First-principles data

Within r²SCAN+rVV10, tungsten(IV) sulfide (WS2) (space group P-62c) is found to have a net moment of 0.00 μB per atom.
Within r²SCAN+rVV10, InSbS4 (space group P2/m) is found to have a net moment of 0.00 μB per atom.
PrRu4B4 (space group P42/n) was studied in r²SCAN (remark: 4f moments left out), where its net moment equals 0.00 μB per atom.
Within r²SCAN+U, bismuth manganese trioxide (BiMnO3) (space group R3) is found to have a net moment of 0.80 μB per atom. As measured, BiMnO3 (phase not stated) has a saturation moment per atom of 0.72 μB (bulk, low temperature, per perovskite unit cell).
Na5Sn2Bi (space group P4/mmm) was studied in r²SCAN+rVV10, where its net moment equals 0.00 μB per atom.
Co2Pt3O8 (space group P4332) was studied in r²SCAN, where its net moment equals 0.00 μB per atom.
Within r²SCAN+rVV10, GeSiB5 (space group C2/m) is found to have a net moment of 0.00 μB per atom.
Within r²SCAN+rVV10, Na6CaPdSc2O8 (space group P-1) is found to have a net moment of 0.00 μB per atom.
HfTaCP (space group Pm) was studied in r²SCAN, where its net moment equals 0.00 μB per atom.
Within r²SCAN+U, CuMnF6 (space group P-1) is found to have a net moment of 0.00 μB per atom.
Within r²SCAN, EuPd3Se4 (space group Pm-3n) is found to have a net moment of 0.82 μB per atom.
Rb3As4OBr4Cl2F7 (space group P1) was studied in r²SCAN, where its net moment equals 0.00 μB per atom.
Within r²SCAN, KCuAl2Te4 (space group C2/c) is found to have a net moment of 0.00 μB per atom.
Ni8Pt (space group I4/mmm) was studied in r²SCAN, where its net moment equals 0.73 μB per atom.
aluminum(III) oxide (Al2O3) (space group P-3m1) was studied in r²SCAN, where its net moment equals 0.00 μB per atom.
Zn4GeAs2S3 (space group I-4m2) was studied in r²SCAN, where its net moment equals 0.00 μB per atom.